DFT results

With PET-MAD, we obtain for ScNbSnB2 (scandium niobium tin boride) (P3m1, #156) (temperature: 1200) a mean CLTE, 300 K to 1200 K (MD, universal potential) of 11.1 10⁻⁶/K and an α_max − α_min among the a, b and c axes (300 K to 1200 K, uMLIP-MD) of 2.4 10⁻⁶/K.